With r2SCAN+rVV10, we obtain for monoclinic (P21/c) HfO2 with Se on 1.56% of the anion sites (fully relaxed Hf32O63Se supercell) (remark: not checked against measurements) a mean optical dielectric constant of 4.73.

Calculations on an O atom (bonded to 2 In and 2 Zn at 1.94 to 2.23 Å) in amorphous multicomponent oxide with In, Ga and Zn cations in a mole ratio of 1:3:2 (non-defective cell, melt-quench realization 8) with r2SCAN meta-GGA (remark: such values missed their lab check; a learned potential made the glass) yield a ¹⁷O NMR quadrupolar coupling parameter C_Q of -1.64 MHz and a quadrupole asymmetry parameter η of 0.54.

With harmonic transition-state theory on rev-vdW-DF2, we obtain for the reaction Co(iPr-amd)2* → Co(CH3CH(CH2)NC(CH3)NCH(CH3)CH3)(iPr-amd)* + H* on Co/Si-terminated CoSi(100) precovered with 14.1 Si per nm² (1.56 nm² cell, iPr-amd: N,N'-diisopropylacetamidinate) (remark: this method missed its lab check on clean surfaces' barriers; the surface itself rearranges; DFT didn't follow the whole path; may be too fast, as any rise to the separated fragments isn't counted) a log10 of the rate constant of the forward reaction in s⁻¹ at 200 °C of -7.6, a log10 of the rate constant of the forward reaction in s⁻¹ at 300 °C of -4.0, a log10 of the rate constant of the forward reaction in s⁻¹ at 400 °C of -1.5 and a log10 of the reactive sticking probability at 300 °C of -5.1.

With HSE06 on r2SCAN geometries, we obtain for an H on metal at an O vacancy holding two H (charge +2) in amorphous multicomponent oxide with In, Ga and Zn cations in a mole ratio of 1:2:1 (remark: such values missed their lab check, which had only other elements; a learned potential made the glass; some sites include a lasting rearrangement of the glass) an arithmetic mean of the ²H C_Q magnitudes at 8 sites of 0.061 MHz, a lowest absolute value of C_Q(²H) across 8 sites of 0.035 MHz, a ²H nuclear quadrupole coupling constant C_Q (absolute value, maximum over 8 sites) of 0.079 MHz and a 1σ dispersion in the magnitude of C_Q (e²qQ/h) for ²H over 8 sites of 0.016 MHz.

Calculations on an additional S atom in a-Ta2N (one cell, deepest site, nearby atoms: Ta (2.51, 2.52, 2.52, 2.56, 2.61 Å)) with r2SCAN meta-GGA (remark: a most stable site has a host atom moved to another place, and a lower one may have been missed; a learned potential made the glass) yield a S Bader charge of -1.25 e, an approximate partial atomic volume of sulfur of 15.1 Å3 and a largest displacement of any host atom (here N) of 3.01 Å.

With r2SCAN+rVV10 on r2SCAN geometries, we obtain for brittle cleavage along a (100) sheet of Pd solutes occupying Mo lattice sites in molybdenum (Mo) in Im-3m, #229 (2.52 Pd atoms/nm² (1 per 4 primitive surface cells), charge-neutral supercell, cleaved between atomic layers 1.58 Å apart) (remark: not checked against measurements; r2SCAN probably overstates the clean faces' magnetism) a change in unrelaxed cleavage energy per Pd atom with respect to the pristine crystal of -2.50 eV, a peak cohesive stress in unrelaxed cleavage, approximated by the stress at r2SCAN's peak-stress opening of 39.1 GPa and a peak traction change Δσ_max/σ_max,0 relative to the pure crystal (estimated at the r²SCAN peak opening) of -12.4 %.

Calculations on OH⁻ attack on a Si(OSiH3)F2-OSiH3 cluster representing SiO2 with Si–O bond rupture in aqueous medium (no added explicit waters, c(etchant) = 1 mol dm⁻³, via an associative pathway) with ωB97M-V/SMD//B3LYP-D4 (remark: this method missed its lab check; with so few waters the separated reactants lie too high, so the etchant seems too reactive) yield a ΔE_el(separated reactants → reactant complex) of -14.2 kJ/mol, an electronic energy of the Si–O bond-forming first transition state with respect to the separated reactants of 2.5 kJ/mol, an E_el(adduct intermediate) − E_el(separated reactants) of -163.4 kJ/mol, an E_elec(TS2, Si–O breaking and H transfer) − E_elec(separated reactants) of -86.5 kJ/mol and an electronic energy of the post-reactive complex measured from the reactants at infinite separation of -116.1 kJ/mol.

With rev-vdW-DF2//r2SCAN+rVV10, we obtain for the reaction Si3H8(g) + H* → Si2H5* + SiH4(g) (exchange with a surface group; the molecule's Si atom gives one of its own H atoms to the leaving group, and takes the surface's) at a surface Ge atom on (2×1) phase of H-covered Ge(001) (cell cross-section 2.56 nm² parallel to the surface) (remark: not checked against measurements) an activation energy with respect to the adsorbed reactant of 1.68 eV, an E_TS relative to separated reactants of 1.25 eV, a reverse reaction barrier relative to the adsorbed product state of 1.96 eV and a ΔE‡_overall, largest rise from any state to a subsequent one, desorption step included of 1.68 eV.

Calculations on Cd interstitial in a-InGaZnO4 (charge state +2, averaged over cells) with r2SCAN meta-GGA (remark: a learned potential made the glass) yield a strain energy of the glass at the transition state of migration of 3.03 eV.

With harmonic transition-state theory on RPBE//rev-vdW-DF2, we obtain for the reaction HCN* → CH* + N* on Sc/Si-terminated ScSi(010) (axes c < a < b) (remark: a lower minimum than the products' lies just after the saddle) a base-10 logarithm of the per-site reverse rate constant in s⁻¹ at 300 °C and unit coverages of 3.1.

Calculations on interstitial chlorine in a stack of amorphous Al2O3 sandwiched between Ru(0001) electrodes (2.0 Å from the outermost atomic plane of the electrode at interface 1, 10.5×10¹³ cm⁻²) with r2SCAN meta-GGA (remark: one site in one model; not checked against measurements) yield a ΔE_f at the gate-electrode Fermi level, Cl2 molecules as reference of -2.59 eV.

With r2SCAN ΔSCF on r2SCAN+rVV10 geometries, we obtain for a Ti atom (bonded to 4 N, and to F of the surface) of intact adsorbed Ti(NMe2)4 on Si(100)-(2×1), with one F on each dimer atom (coverage 0.85 per nm²) (remark: not checked against measurements; partly dissociated, with a bond stretched by over 18%; at best metastable, as a reacted form is lower; less sure for a transition metal in a compound) a core-level Ti 2p3/2 binding-energy shift (relative to Ti bonded to 4 N in gaseous Ti(NMe2)4) of 1.35 eV, an initial-state part of the Ti 2p3/2 shift (relative to Ti bonded to 4 N in gaseous Ti(NMe2)4) of 2.45 eV and a final-state (screening) part of the Ti 2p3/2 shift (relative to Ti bonded to 4 N in gaseous Ti(NMe2)4) of -1.10 eV.

Calculations on thermal ALD of Ir on Ir(111) using Ir(CH2CHCH2)(CO)3 and O3 (doses: 10 Pa for 2 s then 100 Pa for 10 s, with 5 s purges) with a mean-field microkinetic model on optB88-vdW//rev-vdW-DF2 (worse than guessing on published processes) (remark: this model missed its lab check; the model has no sink for the precursor's carbon, so any that stays limits growth; saturation is unsure, as dense layers rebuild the surface; unlimited, CVD-like growth from an endless supply of gas, with solid C favoured) yield a net Ir gain per ALD cycle at a substrate temperature of 300 °C of 29 atoms/nm².

With r2SCAN meta-GGA, we obtain for O(i)-Ti(Zr) in m-zirconia (charge -2, atom: O with 3 Zr at 2.07 to 2.20 Å and 5 O at 2.38 to 2.63 Å, part of the defect) an O Bader charge q (ground state) of -1.27 e.

With ωB97X-D3(BJ), we obtain for the first-order saddle point of the gas-phase silylation reaction Ta(N(CH3)2)5 + Si2H6 -> Ta(N(CH3)2)4(SiH3) + SiH3N(CH3)2 (on the singlet surface) an imaginary frequency ν‡ (absolute value) of 128 1/cm, a Ta–Si bond length (additional bond between the reactants) of 3.22 Å, a MBO of the extra Ta–Si bond between the two reactants of 0.14 and a Hirshfeld charge of the first reactant fragment of 0.27 e.

With HSE06 hybrid DFT, we obtain for Y(Hf)-N(O) in ordered Hf0.5Zr0.5O2 in Pc, #7 (polar orthorhombic phase, Hf and Zr in alternate (001) planes, charge +3, spin 1/2, on the O site with 2 Hf and 1 Zr at a mean 2.11 Å, about C1 symmetry, nucleus: O with 1 N at 1.33 Å, 2 Zr at 2.24 to 2.27 Å and 1 Hf at 2.70 Å, 1.33 Å from the atom with the most spin) an isotropic ¹⁷O hyperfine constant A_iso of -22.9 MHz, a uniaxial hyperfine constant b of the oxygen-17 nucleus (A∥ = a + 2b) of -38.6 MHz, a ¹⁷O quadrupolar coupling constant C_Q of -11.6 MHz, a η of 0.55, a local spin population from Voronoi analysis of 0.209 electrons and an integrated s spin density inside the atomic PAW sphere of 0.004 electrons.

With RPBE//r2SCAN+rVV10, we obtain for the reaction O-H* + SiH2(NEt2)2 → O-SiH2(NEt2)* + HNEt2 (first ligand exchange) on hydroxylated anatase-phase TiO2 (001), terminal OH site density 4.7 per nm² (cell cross-section 1.28 nm² parallel to the surface) (remark: r2SCAN+rVV10 missed its lab check on barriers; a barrierless path may exist; a higher saddle may lie on the way; the saddle covers only a later part of the step; the saddle covers only part of the step) a reverse reaction barrier relative to the adsorbed product state of 0.21 eV.

Calculations on Ga at the Si site near the Si3N4-on-Al0.25Ga0.75N polar-face interfaces (5.6 Å into the amorphous Si3N4 from interface 1, the metal face, (0001), of Al0.25Ga0.75N against Si3N4, at a site bonded to 4 N, Fermi level at the VBM of Al0.25Ga0.75N, against α-Ga and Si) with HSE06 hybrid DFT (remark: one site in one model; includes a wider rearrangement of the stack; a hybrid's energy for a metal is a doubtful reference; not checked against measurements) yield a ΔE_f, charge state +1 of 0.40 eV.

With r2SCAN meta-GGA, we obtain for a near-interface Ge vacancy in a pseudomorphic Si0.5Ge0.5/Si(001) heterostructure (7.7 Å into Si0.5Ge0.5 from interface no. 1, site having 3 Ge and 1 Si atoms as bonding partners) (remark: one site in one model; a nearby site is lower; a lower state of another sort isn't counted; the same calculation in HSE06 missed its lab check) an E(0/-1) − E_V, with E_V of Si0.5Ge0.5 of 0.10 eV.

Calculations on an O atom (bonded to 1 In and 2 Ga; 3.98 Å from the defect) at interstitial H (charge +1; as a hydroxyl; nearest metals Ga at 2.5 Å, In at 2.6 Å, In at 2.9 Å, Ga at 3.1 Å and Ga at 3.2 Å) in amorphous In-Ga oxide (In:Ga = 1:1) with r2SCAN meta-GGA (remark: such values missed their lab check; a learned potential made the glass) yield a ¹⁷O NMR quadrupolar coupling parameter C_Q of 6.62 MHz and a quadrupole asymmetry parameter η of 0.33.

With r2SCAN meta-GGA, we obtain for an extra Ir atom in amorphous MgSiO3 (charge 0, mean over cells' lowest sites) (remark: a learned potential made the glass) a Bader charge on the Ir atom of -0.29 e and a total magnetic moment of 1 μB.

With r2SCAN on HSE06 geometries, we obtain for Fe on Ga's site next to Zr on Ga's site in beta-Ga2O3 in C2/m (charge +1, spin 5/2, on the Ga site with 6 O at a mean 2.00 Å and the Ga site with 6 O at a mean 2.00 Å, about C1 symmetry, nucleus: O with 2 Ga at 1.84 Å and 1 Fe at 1.96 Å, 1.96 Å from the atom with the most spin) a ¹⁷O quadrupolar coupling constant C_Q of 5.70 MHz and a local spin population from Voronoi analysis of 0.129 electrons.

Calculations on Be(Si)-B(C) in 4H-silicon carbide (4H polytype, charge 0, spin 1/2, on the hexagonal site of Si and the quasi-cubic site of C, about Cs symmetry, nucleus: Si with 3 C at 1.87 to 1.90 Å and 1 B at 1.96 Å, 1.96 Å from the atom with the most spin, mean of 2 alike) with r2SCAN on HSE06 geometries (remark: this charge is never the stable one; probably depends on the cell's size; the isotropic part lacks core polarization) yield a ²⁹Si isotropic hyperfine coupling constant of -0.86 MHz and an anisotropic ²⁹Si hyperfine constant b (A∥ = a + 2b) of -5.64 MHz.

Calculations on the point defect Ti(Mg) in magnesium oxide (MgO) (charge +1, spin 1/2, about D4h symmetry, nucleus: Ti with 6 O at 2.01 to 2.09 Å, part of the defect and with the most spin) with DD-PBE0 on HSE06 geometries (remark: transition-metal guests' couplings missed their lab check; much of the isotropic part may be the PAW potential's error; the orbital term is left out, and may be large) yield an isotropic HFCC of titanium-47 of 45.1 MHz.

Calculations on Co interstitial in a-As2Se3 (q = +1 e, Fermi level in mid-gap, arithmetic mean over the global-minimum sites of the cells) with r2SCAN+rVV10 on r2SCAN geometries (remark: not checked against measurements; a learned potential made the glass; the guest binds to a flaw of the glass in some cells) yield an incorporation energy with respect to bulk Co of 0.12 eV and an insertion energy relative to an isolated Co atom of -4.77 eV.

With ωB97X-D3(BJ), we obtain for the gas-phase protolysis RuCl4 + (CH3)2NNH2 → Ru(CH3N(CH3)NH)Cl3 + HCl an interatomic distance R(H-Cl) of the newly created bond in the second product of 1.28 Å and a Mayer's bond order for the new hydrogen-chlorine bond in the second-listed product of 0.99.

Calculations on the reaction Ga(CH3)3(g) → Ga(CH3)2* + CH3* (dissociative adsorption; Ga(CH3)2 goes to the N atom and CH3 to the Ga atom) at two bonded surface atoms (bare Ga and bare N) on GaN (10-10) (clean, 1 Sc in nearest like top-layer site not bonded to reaction site) (cell cross-section 1.32 nm² parallel to the surface) with HSE06-D3(BJ)//r2SCAN+rVV10 (remark: r2SCAN+rVV10 missed its lab check on barriers) yield an activation energy with respect to the adsorbed reactant of 0.08 eV, an E_TS relative to separated reactants of -2.12 eV and an activation energy of the reverse reaction of 0.58 eV.

With r2SCAN molecular dynamics, we obtain for the recoil ejection of H2O from the surface of HF-dosed clean amorphous InGaZnO4, 7.7 HF/nm² (T = 0 K, supercell area 1.16 nm², one trajectory following a 1.765 eV outward normal recoil of the whole H2O species, with its O atom 0.65 Å deeper than the topmost atom and 1 O–Zn bond to the surface) (remark: may be off, as the trajectory didn't conserve energy well; a learned potential made the glass) a change in H2O height from 0 to 133.3 fs of 3.51 Å and a change in H2O height from 0 to 158.8 fs of 4.00 Å.

Calculations on an O atom (in H2IO3Si; bonded to 2 O) of the adsorbed product of the step O-SiH2I* + O3 → O-SiHI(OOOH)* (earlier: SiH2I2 binds at O-H and loses I as HI) on α-cristobalite SiO2(101) surface with 4.9 single silanol groups per nm² (θ = 0.61 nm⁻²) with r2SCAN on r2SCAN+rVV10 geometries (remark: the product may have lower forms) yield a ground-state QTAIM charge of O of -0.02 e.

Calculations on Zn2SnO4 (P4122) with F replacing 3.12% of the O atoms, i.e. 1.5×10²¹ F atoms per cm³ (periodic array of neutral dopants, site beside 3 Zn and 1 Sn, at the undoped r2SCAN lattice, site symmetry 1, no SOC) with r2SCAN meta-GGA (remark: not checked against measurements; another form is close in energy, and other methods may prefer it) yield a Fermi energy measured from the bottom of the conduction band for rigid filling of the undoped host bands with as many electrons of 1.380 eV and a D(E_F) for rigid bands of the pure host at matched electron density of 2.2e+21 per eV per cm³.

Calculations on an O atom (bonded to 2 Al at 1.71 to 1.75 Å with an angle of 132°; 0.0 Å from the defect's centre; 1.3 Å into the amorphous Al2O3 from the interface) at an O dangling bond (backed by two Al) (charge -1; 1.3 Å into the amorphous Al2O3 from the interface) in a stack of 1L WSe2 covered by amorphous Al2O3 with HSE06 ΔSCF on HSE06+D3(BJ) geometries (remark: atoms' shifts narrowly missed their lab check; one small model of the interface) yield an O 1s core-level shift (CLS) referenced to the same atom in the defect-free cell of -3.73 eV.

With HSE06 on r2SCAN geometries, we obtain for an In atom (bonded to 5 O at 2.08 to 2.28 Å) in amorphous indium zinc oxide with an atomic In:Zn ratio of 1:2 (non-defective cell, melt-quench realization 6) (remark: such values missed their lab check, which had only other elements; a learned potential made the glass) a ¹¹⁵In quadrupole coupling C_Q (eQV_zz/h) of 313 MHz.